Within DFT (LDA), tetragonal TiNb₂Si₂ (#127) is found to have a D(E) averaged from about 0.2 eV below to about 0.2 eV above E_F of 0.298 states/eV per atom.

rhombohedral BaPdMnGa (#160) was studied in WC, where its D(E) averaged from about 0.2 eV below to about 0.2 eV above E_F equals 0.779 states/eV per atom, its average Fermi velocity equals 2.586 10⁵ m/s, its spin polarisation of the electronic states near the Fermi level equals -33.54 % and its largest local magnetic moment (spin contribution) equals 3.613 Bohr magnetons.